First-principles data

DFT (r2SCAN) gives a Mg-for-Sc substitution (Mg(Sc)) in ScIr3B2 [P6/mmm] (doped with 25% magnesium) (remark: doubtful: the cells may differ in a second way, such as a distortion that only some of them made, so their differences needn't come from the stated change) an a of 5.521 Å, a unit-cell parameter c of 2.904 Å, a ⟨d⟩ from the doped site to its 20 NNs of 3.113 Å and a volume change per atom of -0.733 %. DFT (r2SCAN) gives LaYO4 [Cm] an a of 6.660 Å, a unit cell dimension b of 3.981 Å, a unit-cell parameter c of 6.462 Å, a density of 5.712 g/cm3, an average distance from each atom to its closest neighbor of 2.027 Å and a β (conventional cell) of 98.01 °. hybrid DFT (HSE06) gives a Si-for-P substitution (Si(P)) in CaTiP2O8 [C2/m] (1 out of 6) an a of 8.142 Å, a unit cell dimension b of 5.246 Å, a unit-cell parameter c of 6.958 Å, a ⟨d⟩ from the doped site to its 4 NNs of 1.627 Å and a volume change per atom of 0.420 %. DFT (r2SCAN) predicts that TiMnO4 [P2/c] (remark: not the ground state) has an a of 4.411 Å, a unit cell dimension b of 5.393 Å and a unit-cell parameter c of 4.868 Å. DFT (r2SCAN) predicts that a Li-for-Cu substitution (Li(Cu)) (site 9 of 10) in AgCu19 [P-1] (1 out of 38) has an a of 4.413 Å, a unit cell dimension b of 5.713 Å, a unit-cell parameter c of 9.890 Å, a ⟨d⟩ from the doped site to its 12 NNs of 2.545 Å and a volume change per atom of 0.116 %. DFT (r2SCAN) gives In2GaN3 [Cc] an a of 10.28 Å, a unit cell dimension b of 5.941 Å and a unit-cell parameter c of 6.469 Å. r2SCAN+rVV10 predicts that I substituting for Se in HfPtS2Se2 [P-3m1] (1 in 8) has an a of 3.669 Å, a unit-cell parameter c of 11.66 Å, a ⟨d⟩ from the doped site to its 3 NNs of 2.730 Å and a volume change per atom of 1.243 %. DFT (r2SCAN) predicts that Ca2CdSi [Fm-3m] has an a of 7.368 Å, a density of 3.664 g/cm3, an average distance from each atom to its closest neighbor of 3.191 Å and a Cd–neighbour distance averaged over the 8 closest atoms of 3.191 Å. hybrid DFT (HSE06) predicts that a Se-for-O substitution (Se(O)) (site 2 of 2) in orthorhombic perovskite ScAlO3 (1 out of 24) has an a of 5.316 Å, a unit cell dimension b of 7.307 Å, a unit-cell parameter c of 5.017 Å, a ⟨d⟩ from the doped site to its 4 NNs of 2.375 Å and a volume change per atom of 5.314 %. DFT (r2SCAN) gives a Si-for-S substitution (Si(S)) (site 2 of 2) in Sc2S3 [Fddd] (1 out of 24) an a of 7.443 Å, a unit cell dimension b of 10.40 Å, a unit-cell parameter c of 22.17 Å, a ⟨d⟩ from the doped site to its 4 NNs of 2.776 Å and a volume change per atom of 0.420 %. DFT (r2SCAN) predicts that ZrPt6Sn [P4/mmm] has an a of 4.019 Å and a unit-cell parameter c of 8.073 Å. DFT (PBEsol) predicts that a Mg-for-Co substitution (Mg(Co)) (12-fold site) in antiperovskite Co4N (doped with 6.25% magnesium) has an a of 3.691 Å, a ⟨d⟩ from the doped site to its 12 NNs of 2.708 Å and a volume change per atom of 1.752 %.